rev-vdW-DF2 predicts that an ordered monolayer of the amine C4H11N (R-NH2 → RNH2*, R = butyl) on pristine (001) surface of β-Mo2N (3.69 molecules per nm², 2 per cell) (remark: this kind of calculation missed its lab check; r2SCAN+rVV10's magnetism here may be an artefact) has a monolayer thickness (top atom of the uncoated surface to top atom of the molecules, excluding H) of 5.7 Å. HSE06 on r2SCAN geometries predicts that an O atom (bonded to 1 Ga and 3 Zn; 3.18 Å from the defect) at an O vacancy (charge +2; the missing O was bonded to 1 Ga and 3 Zn; nearest metals Zn at 2.3 Å, Zn at 2.5 Å, Zn at 2.6 Å, Ga at 2.8 Å and Zn at 3.2 Å) in amorphous In-Ga-Zn-O (In:Ga:Zn = 1:3:6) (remark: such values missed their lab check; a learned potential made the glass; includes a lasting rearrangement of the glass) has a ¹⁷O quadrupole coupling C_Q (eQV_zz/h) of -3.50 MHz. HSE06 gives an O vacancy with added H near the interface of amorphous Al2O3 on amorphous SiO2 (5.2 Å into the amorphous Al2O3 from interface 1) (remark: one site in one model; includes a wider rearrangement of the stack; a lower structure may be missing; the passivant doesn't stay bonded at the defect; binding against interstitial H probably comes from the glass's unlike sites, not an attraction; its depth differs with its charge; not checked against measurements) a H binding energy relative to interstitial H 2.1 Å into a-Al2O3, positive if bound, EF at midgap of a-Al2O3 of 1.37 eV. rev-vdW-DF2 gives the reaction AlH3(N(CH3)3)* → AlH3* + N(CH3)3* on Al-terminated γ-TiAl(110) precovered with 8.8 Cl per nm² (1.37 nm² cell) (remark: this method missed its lab check on clean surfaces' barriers; the layer has a lower arrangement that the search missed; the surface itself rearranges; counts from the reactant's rearranged layer; the search may have missed a lower arrangement of the layer; may include a further rebuilding of the surface; the layer is metastable; only an estimate, as no saddle converged) a transition-state energy relative to the gas-phase reactant of -0.83 eV and a change in apparent activation energy relative to the clean surface, both measured from the gas phase of 0.06 eV. harmonic transition-state theory on r2SCAN+rVV10//rev-vdW-DF2 gives the reaction AlH3(N(CH3)3)* → AlH2(N(CH3)3)* + H* on Al/Ni-terminated NiAl(110) precovered with 3.7 (Cp) per nm² (1.64 nm² cell) (remark: the same calculation in rev-vdW-DF2 missed its lab check on clean surfaces' barriers; the layer rearranges into a higher form than its reference, and a lower one may exist; may be too fast, as any rise to the separated fragments isn't counted) a log10(kf/s⁻¹) at 200 °C of 12.5, a log10(kf/s⁻¹) at 300 °C of 12.6, a log10(kf/s⁻¹) at 400 °C of 12.7 and a log10 of the reactive sticking coefficient at 300 °C, neglecting site blocking by the layer of 0.0. LAK with a full core hole on r2SCAN geometries gives an O atom (neighbours Zn at 2.17 Å (which has 5 O), In at 2.27 Å (5 O), In at 2.28 Å (5 O), In at 2.30 Å (5 O), In at 2.31 Å (6 O); 2.33 Å from the defect) at an O vacancy (charge 0; the missing O was bonded to 3 In; nearest metals In at 1.7 Å, In at 2.3 Å, In at 2.5 Å, In at 3.0 Å and In at 3.2 Å) in amorphous oxide of In and Zn in the atomic ratio 2:1 (1 eV broadening, energy scale calibrated to ZnO's measured peak) (remark: not checked against measurements; a learned potential made the glass; the structure isn't a minimum in HSE06) an O K-edge XANES peak height (absolute cross section, peak 1 of 3) of 0.89 Mb, an O K-edge absorption cross section at the 2nd of 3 peaks of 0.65 Mb and a maximum cross-section of the 3rd of 3 peaks in the O K-edge absorption spectrum of 0.45 Mb. RPBE//rev-vdW-DF2 gives the reaction MoH2Cp2* + O* → MoH2(Cp)* + cyclo[CH(O)CHCHCHCH]* on Mo(111) (remark: an adsorbate's ring lies on the surface, and has nearly left its metal; the barrier may be far too high, as the path may not begin at the reactant's lowest pose; DFT didn't follow the whole path) an Ea relative to separately adsorbed reactants of 2.03 eV. r2SCAN gives O diffusion along the coincidence interface of Rh(111) with N-terminated wurtzite AlN(000-1) (matched at 4:3 surface cells, rotated by 30°, AlN strained by -0.1% and -0.1%) (remark: this method missed its lab check; an idealized interface; metastable, as the host can rebuild around the defect) an energy of O in the interstitial position above its ground-state configuration there of 0.73 eV.